{"compound": "antiparallel bilayer of Bi2Se3 on InSe sliding from AbbA BaCbA to AbbA CbAcB stacking", "system": "sites lettered from the bottom, anions in capitals, strained to a common lattice", "method": "rev-vdW-DF2", "remark": "not checked against measurements", "cell parameter a [angstrom]": 4.094, "change in the electrostatic potential step (top vacuum minus bottom vacuum) [mV]": -24.5, "switchable 2D sheet polarization (half the size of the change in dipole per area normal to the plane) [pC/m]": 0.108}
{"compound": "5-layer stack of BN in Ab Bc Cb Ac Cb stacking", "system": "sites lettered from the bottom, anions in capitals", "method": "r²SCAN+rVV10", "lattice parameter fixed to that of the isolated monolayer [angstrom]": 2.498}
{"compound": "a 4-layer stack of MoS2 in AbA BcB CbC BaB stacking", "system": "sites lettered from the bottom, anions in capitals", "method": "optB86b-vdW", "remark": "not checked against measurements", "lattice parameter fixed to that of the isolated monolayer [angstrom]": 3.161, "interlayer E_bind (per interface) [meV/Å^2]": 25.25, "electrostatic potential step Δφ across the slab (vacuum above minus below) [mV]": -118.8, "P_2D (out of plane, positive upward) [pC/m]": -1.052}
{"compound": "an antiparallel bilayer of PtSe2 on HfS2 sliding from AbC AcB to AbC BaC stacking", "system": "sites lettered from the bottom, anions in capitals, strained to a common lattice", "method": "DFT (LDA)", "remark": "not checked against measurements", "cell parameter a [angstrom]": 3.620, "change in the electrostatic potential step (top vacuum minus bottom vacuum) [mV]": -127.0, "switchable 2D sheet polarization (half the size of the change in dipole per area normal to the plane) [pC/m]": 0.562, "sliding barrier (out of AbC AcB stacking) [meV per unit cell]": 26.20, "sliding barrier per area (out of AbC AcB stacking) [meV/Å²]": 2.309, "sliding barrier (out of AbC BaC stacking) [meV per unit cell]": 4.58}
{"compound": "4-layer stack of H-MoTe2 in AbA CaC AcA CbC stacking", "system": "sites lettered from the bottom, anions in capitals", "method": "DFT (LDA)", "remark": "not checked against measurements", "lattice parameter fixed to that of the isolated monolayer [angstrom]": 3.465, "electrostatic potential step Δφ across the slab (vacuum above minus below) [mV]": 0.0, "P_2D (out of plane, positive upward) [pC/m]": 0.000}
{"compound": "5-layer stack of WSe2 in AbA BaB CbC BcB CbC stacking", "system": "sites lettered from the bottom, anions in capitals", "method": "r²SCAN+rVV10", "lattice parameter fixed to that of the isolated monolayer [angstrom]": 3.303}
{"compound": "bilayer of PtSSe (S-Pt-Se from the bottom) on H-MoTe2 sliding from AbA BaC to AbA CbA stacking", "system": "sites lettered from the bottom, anions in capitals, strained to a common lattice", "method": "rev-vdW-DF2", "remark": "not checked against measurements", "cell parameter a [angstrom]": 3.573, "change in the electrostatic potential step (top vacuum minus bottom vacuum) [mV]": -124.5, "switchable 2D sheet polarization (half the size of the change in dipole per area normal to the plane) [pC/m]": 0.551}
{"compound": "a bilayer of α-In2Se3 (fourfold side down) sliding from AbBcA BaAcB to AbBcA CbBaC stacking", "system": "sites lettered from the bottom, anions in capitals", "method": "optB86b-vdW", "remark": "not checked against measurements; a layer's own planes slip at some shifts, so it may keep its form only by symmetry", "lattice parameter fixed to that of the isolated monolayer [angstrom]": 4.047}